## W (space group Pm-3n), migration of the P interstitial
r2SCAN+rVV10 + harmonic transition-state theory on rescaled r2SCAN geometries and vibrations results
remark: not checked against measurements; most of the impurity would be trapped at vacancies, so a measured diffusivity would be lower
log₁₀[D(100 °C)/(m² s⁻¹)]: -12.1
log₁₀[D(400 °C)/(m² s⁻¹)]: -9.4
log₁₀[D(800 °C)/(m² s⁻¹)]: -8.2
activation energy for diffusion from the Arrhenius slope at 400 °C: 0.44 eV
log₁₀ of the diffusivity prefactor in m²/s at 400 °C: -6.1